DFT results

Crystal	Symmetry	System	Theory	Result
titanium iron aluminum antimonide Ti₂Fe₄AlSb	P4/mmm, No. 123	(1 0 0) facet, spin-unpolarized	r2SCAN	surface energy γ 2.89 J m⁻²
KBaPtBi intermetallic	Ama2, No. 40	-	r²SCAN+rVV10	volume per atom 33.9 Å³/atom
chromium beryllium carbide Cr₃Be₃C	Fd-3m, No. 227	(1 0 0) facet	r2SCAN	surface energy γ 2.94 J m⁻²
BeCN₂	P2₁/c, No. 14	-	r2SCAN	theoretical electronic band gap 2.03 eV